Computed values

crystal & symmetry & functional & average distance d_avg from Ni to the 6 nearest atoms [angstrom] \\
\hline
NbPtCu2Ni2 & Imm2 & r2SCAN & 2.370 \\